Calculated properties

* free pair of neutral oxygen and potassium atoms, lowest-energy state found, μ > 0 for K(δ+) polarity: scalar-relativistic r2SCAN electric dipole moment μ(r = 0.1 Å) 2.74 D, electric dipole moment μ(r = 0.125 Å) 2.28 D, electric dipole moment μ(r = 0.15 Å) 1.89 D, electric dipole moment μ(r = 0.2 Å) 1.40 D, electric dipole moment μ(r = 0.25 Å) 1.10 D, electric dipole moment μ(r = 0.3 Å) 0.73 D
* gaseous Mo(OB(OSiH3)2)(OH)F4: ωB97X-D3(BJ) electric dipole magnitude 5.52 D
* gaseous VCl3(OSiMe3): PBE0-D3(BJ) dipole moment of the molecule, μ 4.11 D, HOMO eigenvalue -7.43 eV, calculated H-L gap 3.56 eV, zero-point vibrational energy 314.3 kJ/mol, S⦵(298 K) 530 J/(mol K), harmonic wavenumber of the strongest infrared band 958 cm-1
* an isolated pair of neutral Sn and Cs atoms, lowest electronic state found, positive if the Cs end is positive: scalar-relativistic r2SCAN electric dipole moment μ(r = 0.8 Å) -0.90 D, electric dipole moment μ(r = 0.9 Å) 0.96 D, electric dipole moment μ(r = 1 Å) 2.12 D, electric dipole moment μ(r = 1.1 Å) 3.45 D, electric dipole moment μ(r = 1.2 Å) 4.43 D, electric dipole moment μ(r = 1.3 Å) 5.09 D
* gaseous Hf(OB(OSiH3)2)CpCl2: ωB97X-D3(BJ) electric dipole magnitude 3.29 D
* free pair of neutral oxygen and titanium atoms, lowest-energy state found, μ > 0 for Ti(δ+) polarity: scalar-relativistic r2SCAN electric dipole moment μ(r = 0.4 Å) -1.22 D, electric dipole moment μ(r = 0.45 Å) 0.31 D, electric dipole moment μ(r = 0.5 Å) -0.16 D, electric dipole moment μ(r = 0.6 Å) -1.29 D, electric dipole moment μ(r = 0.7 Å) -2.52 D, electric dipole moment μ(r = 0.8 Å) -3.33 D
* gaseous Ir((CH3)3CNH)F5: ωB97X-D3(BJ) (remark: spin-contaminated) electric dipole magnitude 9.10 D
* free pair of neutral rhodium and silver atoms, lowest-energy state found, μ > 0 for Ag(δ+) polarity: scalar-relativistic r2SCAN electric dipole moment μ(r = 0.35 Å) 1.04 D, electric dipole moment μ(r = 0.4 Å) -0.88 D, electric dipole moment μ(r = 0.45 Å) -0.96 D, electric dipole moment μ(r = 0.5 Å) -1.50 D, electric dipole moment μ(r = 0.6 Å) -1.53 D, electric dipole moment μ(r = 0.7 Å) -2.13 D